DFT results

r2SCAN+rVV10 run on OsReO6, ultrathin sheet, biaxially strained in plane by +0.8% (remark: doubtful) finished: work function = 6.09 eV
r²SCAN run on CoVO4 (space group P2/c, #13) finished: mean distance from the Co site to its 6 nearest neighbours = 1.886 Å
AM05 run on Ru4ZnGa5 (space group P4/mmm) finished: density of states within about 0.2 eV of the Fermi level = 0.579 states/eV per atom
PBEsol+D3 run on KSbCl4 (space group C2/m, #12) (remark: doubtful: it relaxed to a cell whose proportions differ from the given one's by over 8%) finished: lowest optical phonon at the zone centre (negative if imaginary) = 32.83 cm⁻¹
r²SCAN run on Y6As2Sb3Bi (space group C2/m, #12), (001) in-plane biaxial strain of -1.5% finished: longest distance from As to its first shell of neighbours = 2.974 Å, strain normal to the (001) plane = 1.096 %
OFR2 run on CrSi (space group Pm-3m, #221) finished: density of states within about 0.2 eV of the Fermi level = 0.800 states/eV per atom, mean Fermi velocity = 3.333 10⁵ m/s, spin polarisation near the Fermi level = -53.88 %, largest spin moment on one atom = 1.760 μB
rMS-RPBEl run on FeO (space group I4/mmm) (remark: not the ground state) finished: magnetic moment = 0.00 μB/atom
BEEF-vdW run on IrCu2Al4 (space group Cmmm, #65) finished: volume = 14.8 Å³/atom